Calculated properties

[DFT-PBEsol] CdZnTe2 (P3m1), +3% biaxial strain in the (0001) plane, other dimensions held: calculated energy gap = 0.63 eV
[PBE+D3(BJ)] Ga₃PAs₂ (I4̄m2, #119): calculated energy gap = 0.80 eV